CH₃CH(CH₃)OH* dissociation to CH₃CH(CH₃)O* + H* on O/Mo(110) with 10.7 O atoms/nm², surface cell area 1.12 nm² by harmonic transition-state theory on rev-vdW-DF2 (remark: this method missed its lab check on clean surfaces' barriers; the layer has a lower arrangement that the search missed; any barrier to entering the layer is left out; may be too fast, as any rise to the separated fragments isn't counted) -> log10 γ (reaction probability per gas-phase collision with the surface, no blocking by the layer, 300 °C) 0.0
amorphous Ga2O3, O atom (bonded to 4 Ga; 3.58 Å from the defect) at an O vacancy (charge +2; the missing O was bonded to 3 Ga; nearest metals Ga at 1.7 Å, Ga at 2.0 Å, Ga at 2.8 Å, Ga at 3.3 Å and Ga at 3.3 Å) by r²SCAN (remark: not checked against measurements; a learned potential made the glass; includes a lasting rearrangement of the glass; without the cell's charged background, about 0.2 eV higher per unit of positive charge; with the core hole its sign may differ) -> ΔE_B(O 1s, initial state) with respect to the pristine-film O average 0.52 eV, initial-state ΔBE(O 1s) vs. the same atom without the defect 0.22 eV
gaseous InH2Cl, name: chlorodihydridoindium by G0W0@ωB97X-D3(BJ)//ωB97X-D3(BJ) -> binding energy of occupied level 1, counted from the highest, with levels of like energy grouped 10.8 eV
clean AlN(101̄0), N atom (bonded to 2 H and N, and to Al of the surface; donating an H bond to N; one of 2 alike) of intact adsorbed N2H4, areal coverage of 1.08 per square nanometer by r2SCAN ΔSCF on r2SCAN+rVV10 geometries (remark: its lab check passed, but had no case like this) -> N 1s binding energy (referenced to the vacuum level of the adsorbate-free surface, calibrated to one measured line) 406.54 eV, XPS chemical shift of N 1s from the substrate component 5.43 eV, initial-state term of ΔE_B(N 1s) relative to the substrate line 4.38 eV, final-state (screening) contribution to the N 1s binding energy shift from the substrate line 1.05 eV
tetragonal (P42/nmc) Hf0.5Zr0.5O2 with Sr on 3.12% of the cation sites and compensating vacancies on 1.56% of the O sites, clamped to the polar phase's (111) plane at -3% biaxial strain, in its own lowest orientation, one quasi-random Zr16Hf15SrO63 cell by LDA (remark: the same calculation in r2SCAN+rVV10 missed its lab check; the tetragonal cell is distorted, and is tetragonal only on average) -> energy relative to the polar orthorhombic Pca2_1 film -16.0 meV per formula unit
Al₀.₆₇Sc₀.₃₃N:Ti,C (rock salt, Ti cation fraction 8.33%, C anion fraction 8.33%), fully relaxed, single Al₂₈Sc₁₆Ti₄C₄N₄₄ SQS by r²SCAN (remark: not checked against measurements) -> a-axis lattice parameter 4.249 Å
CH₃CH₂OH* → CH₃CH₂O* + H* on Ir(111) already carrying 7.8 × 10¹⁴ CO/cm², surface cell area 1.03 nm² by harmonic transition-state theory on optB88-vdW//rev-vdW-DF2 (remark: the same calculation in rev-vdW-DF2 missed its lab check on clean surfaces' barriers; the layer rearranges into a higher form than its reference, and a lower one may exist; any barrier to entering the layer is left out) -> log10 γ (reaction probability per gas-phase collision with the surface, no blocking by the layer, 300 °C) -5.0
monoclinic zirconia (P2₁/c), (Ga_Zr + C_O) complex, charge +2, spin 1/2, on the O site with 3 Zr at a mean 2.09 Å, about C1 symmetry, nucleus: O with 1 C at 1.34 Å and 2 Zr at 2.10 to 2.40 Å, 1.34 Å from the atom with the most spin by HSE06 -> Fermi contact hyperfine coupling a_iso of ¹⁷O -11.3 MHz, axial component of the ¹⁷O hyperfine tensor, (A∥ − A_iso)/2 -19.1 MHz, ¹⁷O nuclear quadrupole coupling e²Qq/h -7.38 MHz, electric field gradient asymmetry parameter 0.64, local spin population from Voronoi analysis 0.108 electrons, N_s↑ − N_s↓ in the atom's PAW sphere 0.002 electrons
near-interface Ge dangling bond with three Ge–Si back bonds in the SiO₂/unstrained Si₀.₇₅Ge₀.₂₅(001) system, 0.5 Å into the Si0.75Ge0.25 from interface 2, total charge 0, reaction: Ge• + H2O → Ge-OH + H by LC-ωPBE (remark: one path at one site in one model; the released atom ends up bonded, not free; an end point may not be fully relaxed; the path dips below its start; the reactants have a lower arrangement; not checked against measurements) -> E_IS relative to neutral DB + H₂O(g) 0.22 eV
reaction of RuHCl₃ with H₂ to form RuH₂Cl₂ and HCl in the gas phase by ωB97X-D3(BJ) (remark: a ground state's spin is unsure) -> activation entropy at 298 K and 1 bar relative to the separated reactants on the singlet surface -104.4 J/(mol K), zero-point vibrational energy contribution to the enthalpy of activation from separated reactants along the singlet path 7.1 kJ/mol
nickel (Fm3̄m) by r2SCAN on rescaled PBEsol geometries (remark: not checked against measurements) -> area-normalised bulk conductance in the ballistic limit ([110] direction, 300 K) 1.70 ×10¹⁵ S/m²
otherwise H-passivated Ge(001)-2×1 surface, reaction SiCl4(g) → SiCl3* + Cl* (dissociative adsorption; SiCl3 goes to the Ge atom and Cl to the Sn atom) at neighbouring atoms of two dimers in one row (bare Ge and bare Sn), 2.56 nm² surface cell by r2SCAN+rVV10 -> zero-point vibrational energy (ZPVE) correction to the barrier height, measured from the adsorbed state -0.01 eV, ZPE correction to the apparent activation barrier, measured from the separated reactants 0.00 eV, ZPE(adsorbed state before reaction) − ZPE(separated reactants) 0.01 eV, zero-point vibrational energy (ZPVE) correction to the reaction energy of the product relative to the separated reactants 0.02 eV